Simulation summary

Crystal	System	Functional	Remark	Result
gas-phase reaction Nb(iBu)F4 → NbF4 + iBu	-	ωB97M-V//PBE0-D3(BJ)	not checked against measurements	BDE_298 218.9 kJ mol⁻¹; ΔrG (298 K, 1 bar) 163 kJ mol⁻¹; ΔrG (500 K, 1 bar) 123 kJ mol⁻¹; ΔrG (700 K, 1 bar) 83 kJ mol⁻¹
the gas-phase reaction Fe(MeCp)2 → Fe(MeCp) + MeCp	-	r2SCAN-D4//PBE0-D3(BJ)	not checked against measurements; a ground state's spin is unsure	BDE_298 447.9 kJ mol⁻¹
gas-phase reaction B(NMe2)(OH)2 → B(NMe2)(OH) + OH	-	ωB97M(2)//PBE0-D3(BJ)	not checked against measurements	BDE_298 598.5 kJ mol⁻¹
gas-phase reaction SnEt4 → SnEt3 + Et	-	PBE0-D3(BJ)	-	BDE_298 259.3 kJ mol⁻¹; reaction entropy change at 298 K, 1 bar 196 J/(mol K)
gas-phase reaction CdI2 → CdI + I	-	CCSD(T)//PBE0-D3(BJ)	-	BDE_298 276.8 kJ mol⁻¹
gas-phase reaction SnMe3(NMe2) → SnMe2(NMe2) + Me	-	PBE0-D3(BJ)	-	BDE_298 264.9 kJ mol⁻¹; reaction entropy change at 298 K, 1 bar 155 J/(mol K)
gas-phase reaction Ir(acac)3 → Ir(acac)2 + acac	acac: acetylacetonato	r2SCAN-D4//PBE0-D3(BJ)	not checked against measurements	BDE_298 313.8 kJ mol⁻¹
gas-phase reaction GeMe3(iPr) → GeMe3 + iPr	-	ωB97M-V//PBE0-D3(BJ)	-	BDE_298 306.9 kJ mol⁻¹; ΔrG (298 K, 1 bar) 250 kJ mol⁻¹; ΔrG (500 K, 1 bar) 210 kJ mol⁻¹; ΔrG (700 K, 1 bar) 171 kJ mol⁻¹
gas-phase reaction Sc(nPr)3 → Sc(nPr)2 + nPr	-	ωB97M(2)//PBE0-D3(BJ)	not checked against measurements	BDE_298 292.4 kJ mol⁻¹
gas-phase reaction In(NMe2)2(OiPr) → In(NMe2)(OiPr) + NMe2	-	r2SCAN-D4//PBE0-D3(BJ)	not checked against measurements	BDE_298 178.8 kJ mol⁻¹
the gas-phase reaction SnI → Sn + I	-	PBE0-D3(BJ)	spin-orbit coupling is treated only roughly	BDE_298 258.0 kJ mol⁻¹; reaction entropy change at 298 K, 1 bar 77 J/(mol K)
gas-phase reaction W(OiPr)6 → W(OiPr)5 + OiPr	-	r2SCAN-D4//PBE0-D3(BJ)	not checked against measurements	BDE_298 336.6 kJ mol⁻¹
gas-phase reaction TeI → Te + I	-	PBE0-D3(BJ)	spin-orbit coupling is treated only roughly	BDE_298 189.8 kJ mol⁻¹; reaction entropy change at 298 K, 1 bar 92 J/(mol K)
gas-phase reaction Y(hmds)3 → Y(hmds)2 + hmds	hmds: bis(trimethylsilyl)amido	ωB97M(2)//PBE0-D3(BJ)	not checked against measurements; the functionals disagree widely	BDE_298 502.8 kJ mol⁻¹
gas-phase reaction GeMe3(SiH3) → GeMe2(SiH3) + Me	-	PBE0-D3(BJ)	-	BDE_298 314.5 kJ mol⁻¹; reaction entropy change at 298 K, 1 bar 171 J/(mol K)
the gas-phase reaction WCl5(SMe2) → WCl5 + Me2S	-	ωB97M-V//PBE0-D3(BJ)	this method missed its lab check; spin-orbit coupling is treated only roughly	BDE_298 92.0 kJ mol⁻¹; ΔrG (298 K, 1 bar) 42 kJ mol⁻¹; ΔrG (500 K, 1 bar) 8 kJ mol⁻¹; ΔrG (700 K, 1 bar) -24 kJ mol⁻¹